Simulation summary

Q: What does RPBE//r²SCAN+rVV10 give for initially bare anatase TiO2(101), after adsorbing 3.4 HCl per nm² (1.16 nm² cell)?
A: The shift of the vacuum level from the unmodified surface (against the potential deep in the slab) is 0.70 eV.

Task: estimate the DFT-PBEsol result for Al_Hf-V_Hf pair in intermetallic HfAl (space group Cmcm, #63) (remark: the same calculation in r2SCAN missed its lab check on diffusion in compounds; its lowest form is Al vacancy plus 2 × Al on Hf's site; a lower path may exist).
Answer: migration barrier (along c) 1.80 eV, activation energy of diffusion, formation plus migration (along c, stoichiometric crystal at 300 °C) 5.55 eV and migration barrier counted from the lowest metastable state on its path (along c) 1.65 eV

Task: estimate the r²SCAN molecular dynamics result for the recoil ejection of Cu from the surface of adsorbate-free Cu(110) (Cu PKA (outermost, 7 Cu–Cu bonds to the surface), E_PKA = 4.723 eV at 0° to the outward normal, 0.72 nm² cell, 0 K, 1 trajectory).
Answer: magnetic moment within the Cu's atomic spheres (at 154.33 fs) 0.26 μB

Task: estimate the ωB97M-V//ωB97X-D3(BJ) result for the gas-phase dissociative electron attachment e⁻ + ReO(NMe2) → ReO + NMe2⁻ (remark: not checked against measurements; a ground state's spin is unsure; lacks the spin-orbit correction).
Answer: thermochemical threshold energy at 0 K 3.40 eV

Task: estimate the transition-state theory on HSE06-D3(BJ)//r²SCAN+rVV10 with a ωB97M-V cluster correction result for the reaction AsH3(g) → AsH2* + H* (dissociative adsorption) at the two atoms of one dimer (bare Si and bare Si) on Si(001)-(2×1):Br surface, apart from the reacting sites (surface cell area 2.36 nm²) (remark: r2SCAN+rVV10 missed its lab check on barriers).
Answer: log10 of the rate of crossing the barrier in s⁻¹ (from the gas at 1 Torr, per free site, 600 °C) 4.5, log10 of the rate of crossing the barrier in s⁻¹ (from the gas at 1 Torr, per free site, 800 °C) 4.2, log10 of the rate of crossing the barrier in s⁻¹ (from the gas at 1 Torr, per free site, 1000 °C) 3.9, log10 of the rate constant of crossing the barrier in s⁻¹ (from the adsorbed state, 400 °C) 7.2, log10 of the rate constant of crossing the barrier in s⁻¹ (from the adsorbed state, 600 °C) 8.4 and log10 of the rate constant of crossing the barrier in s⁻¹ (from the adsorbed state, 800 °C) 9.2

Task: estimate the r²SCAN on HSE06 geometries result for Fe_{Hf} in ordered Hf0.5Zr0.5O2 (space group Pc, #7) (polar orthorhombic phase, Hf and Zr in alternate (001) planes, charge 0, spin 3, about C1 symmetry, nucleus: O with 1 Fe at 2.09 Å, 1 Hf at 2.31 Å and 1 Zr at 2.32 Å, 2.09 Å from the atom with the most spin) (remark: a lower, rearranged state exists; in a test radical the isotropic part was over 25% off the all-electron value).
Answer: isotropic ¹⁷O hyperfine coupling a -23.7 MHz and axial ¹⁷O hyperfine coupling b (A∥ = a + 2b) -17.4 MHz

Task: estimate the DFT-PBEsol result for Pbca-HfO2 (antipolar orthorhombic polymorph) (lattice-matched to the polar phase's (111) plane under -1% biaxial strain, in its own preferred orientation by energy) (remark: not checked against measurements).
Answer: energy relative to the polar Pca21 film -19.7 meV per formula unit

Task: estimate the transition-state theory with Eckart tunneling on ωB97M-V//ωB97X-D3(BJ) result for gas-phase abstraction from MoO2F2 by SiH3 to form MoO2F and SiH3F (remark: not checked against measurements; a far lower saddle may exist; overstated, as the saddle lies below the reactants).
Answer: log10 of the reaction probability per collision (100 °C, high-pressure limit) -3.0, log10 of the reaction probability per collision (200 °C, high-pressure limit) -3.3, log10 of the reaction probability per collision (300 °C, high-pressure limit) -3.5 and log10 of the reaction probability per collision (400 °C, high-pressure limit) -3.6